Simulation summary

Pd<sub>2</sub>Pt<sub>2</sub>Sn (space group C2/m, no. 12), tin-119 Mössbauer spectra by r2SCAN => isomer shift against CaSnO3 or SnO2 (Sn) 1.23 mm/s, quadrupole splitting (Sn) 0.23 mm/s, field gradient Vzz (Sn) -2.77 ×10²¹ V/m², field gradient's asymmetry (Sn) 0.07